We ran HSE06 on Ag2MgF4 (I4/mmm) and found that its theoretical smallest direct band-gap energy E<sub>g</sub>,dir is 3.74 eV and its theoretical E<sub>gap</sub> with SO coupling is 3.33 eV. When Cl6 Cs1 Rb2 V1 (#11) is calculated with r2SCAN+U+rVV10, the theoretical smallest direct band-gap energy E<sub>g</sub>,dir is 1.69 eV. We ran r²SCAN on Al2 Ga1 La1 Zn1 (#119) and found that its free-carrier plasma frequency is 3.60 eV, its root-mean-square Fermi velocity is 6.77 ×10⁵ m/s, its ρ·λ is 27.7 ×10⁻¹⁶ Ω m², its smallest intraband plasma frequency is 2.67 eV, its largest intraband plasma frequency is 3.99 eV and its resistivity × MFP along the best axis is 23.8 ×10⁻¹⁶ Ω m². We ran r2SCAN+U on α1-Cr<sub>2</sub>P<sub>2</sub>O<sub>7</sub> and found that its net magnetic moment μ is 0.0 μ_B/atom. When La2CuZn16 (R3m) is calculated with r²SCAN, the main component V<sub>zz</sub> of the EFG tensor at Cu is -1.34 ×10²¹ V/m², the quadrupole asymmetry parameter for copper is 0.00, the size of the Cu NMR quadrupolar coupling C<sub>Q</sub> is 7.13 MHz and the highest ν<sub>NQR</sub>(Cu) is 3.57 MHz. When O7 Si2 Yb2 (#12) is calculated with r²SCAN, the elastic tensor component C<sub>44</sub> is 85.6 GPa, the elastic tensor component C<sub>55</sub> is 86.1 GPa, the elastic tensor component C<sub>66</sub> is 57.1 GPa, the elastic tensor component C<sub>15</sub> is -20.8 GPa, the elastic tensor component C<sub>25</sub> is 38.9 GPa and the elastic tensor component C<sub>35</sub> is 13.0 GPa. When Ag5 Cu3 F12 (#189) is calculated with r²SCAN, the magnetic polarization J is 0.18 T and the spin polarization P at the Fermi energy is -100 %. When La2RhSn3 (Cm) is calculated with r²SCAN, the interband ε<sub>2</sub> at 0.5 eV is 60, the interband ε<sub>2</sub> at 0.75 eV is 44, the interband ε<sub>2</sub> at 1 eV is 36, the interband ε<sub>2</sub> at 1.25 eV is 28, the interband ε<sub>2</sub> at 1.5 eV is 26 and the interband ε<sub>2</sub> at 2 eV is 20. When F9 O6 Sb7 (#39) is calculated with r2SCAN+rVV10, the convex hull distance ΔE<sub>hull</sub> is 57 meV atom⁻¹, the atomization energy per atom is 4.02 eV per atom, the D<sub>calc</sub> is 5.19 g cm⁻³ and the E<sub>form</sub> (SOC) is -1.981 eV per atom. When Nb1 Ta3 (#225) is calculated with r²SCAN, the occupation n_5d per Ta atom is 4.0, the tantalum 5d band centre (filled states only, Fermi level at zero) is -1.66 eV, the occupation n_4d per Nb atom is 4.3 and the niobium 4d band centre (filled states only, Fermi level at zero) is -1.73 eV. We ran r²SCAN on Pd1 Rh2 Zn9 (#123) (remark: metallic, and in good metals electrons carry most of the heat) and found that its B/G is 3.07, its speed of sound (longitudinal) is 4.73 km s⁻¹, its sound velocity v<sub>T</sub> (shear mode) is 2.25 km s⁻¹, its v<sub>m</sub> is 2.54 km s⁻¹, its θ<sub>D</sub> is 316 K and its κ<sub>min</sub> is 0.90 W/(m K). When Pt2 Sc1 Sr1 Ti1 (#119) is calculated with r²SCAN, the density of states at the Fermi level with spin-orbit coupling is 0.68 per eV per atom.